DFT results

Task: estimate the r²SCAN result for a CsGdRu4Si4(101) slab (space group P4/mmm).
Answer: E_surf 1.58 J/m2

Q: What does r²SCAN give for a BaCo2Si2(001) slab (space group I4/mmm) (non-spin-polarized)?
A: The E_surf is 0.91 J/m2.